Computed values

Compound & Symmetry & System & Theory & Volume [Å³ per atom] \\
\hline
Ta4MoWFe2 & P4/mmm & 1 + 1 superlattice & MACE-MPA-0 (machine-learned potential) & 16 \\